DFT results

Formula  System  Method  Remark  ¹⁷⁷Hf isotropic hyperfine parameter a_iso [MHz]  Dipolar ¹⁷⁷Hf hyperfine coupling constant T (A∥ = a_iso + 2T) [MHz]
m-hafnium oxide  substitutional Nb on the Hf site complexed with substitutional Lu on the Hf site, charge -1, spin 1/2, about C1 symmetry, nucleus: Hf with 7 O at 2.01 to 2.27 Å, 3.4 Å from the atom with the most spin  DD-PBE0 on HSE06 geometries  hardly checked against measurements for such a metal; the isotropic part lacks core polarization  6.11  0.53